Computed values

aqueous [Cr(C4H3O6)(H2O)3], octahedral, quartet, ligand bound by 1 alcohol O and 2 carboxyl O, protonated at alcohol O; ligand, in any protonation state: L-tartrate
functional: B3LYP-D4/C-PCM with 12 explicit outer waters
average Cr–O_alc distance: 1.910 Å
Cr–O(ligand carboxyl) bond distance (mean): 1.972 Å
d_avg(Cr–OH₂): 2.034 Å
number of solute–outer water hydrogen bonds with the solute as donor: 6
number of solute–outer water hydrogen bonds with the solute as acceptor: 6